DFT results

Q: What does HSE06 on r²SCAN geometries give for an H atom (neighbours Zn at 1.78 Å (which has 4 O), Ga at 1.80 Å (4 O), In at 2.08 Å (5 O); nearest O at 2.41 and 2.43 Å) at interstitial H (charge -1; as H on metal; nearest metals Zn at 1.8 Å, Ga at 1.8 Å, In at 2.1 Å, In at 2.7 Å and Zn at 3.1 Å) in amorphous-phase InGaZnO4 (remark: such values missed their lab check, which had only other elements; a learned potential made the glass; usually not the lowest form at this charge)?
A: The quadrupole coupling C_Q of ²H is 0.049 MHz and the field-gradient asymmetry η is 0.72.

Q: What does transition-state theory on HSE06-D3(BJ)//r²SCAN+rVV10 give for the reaction O-H* + SiMe2(C2H4CF3)(NMe2) → O-SiMe2(C2H4CF3)* + HNMe2 (SiMe2(C2H4CF3)(NMe2) = (dimethylamino)dimethyl(3,3,3-trifluoropropyl)silane) on amorphous SiO2 surface with an OH density of 4.1 nm⁻² (in-plane cell area 1.45 nm², pressure of the gas 10 Pa) (remark: r2SCAN+rVV10 missed its lab check on sticking probabilities; one patch of a glass that a learned potential made; the saddle may be that of another motion; the slab has a lower form)?
A: The Arrhenius activation energy of the reaction from the adsorbed state (250 °C) is 0.80 eV, the log10 of the rate constant of the reaction from the adsorbed state in s⁻¹ (250 °C) is 3.9, the log10 of the reverse rate constant in s⁻¹ (250 °C) is -0.7 and the log10 of the reaction probability per collision (250 °C) is -4.5.